Simulation summary

| Formula | Space group | Theory | Calculated direct band gap [eV] |
|---|---|---|---|
| YScIn₂Al₂N₆ | No. 156 | PBEsol | 1.883 |